| Crystal | Symmetry | Theory | Remark | E_f [eV per atom] |
|---|---|---|---|---|
| Ta10Ge5Si | I422 | BEEF-vdW | doubtful: it includes the strain energy of another functional's geometry | -0.36 |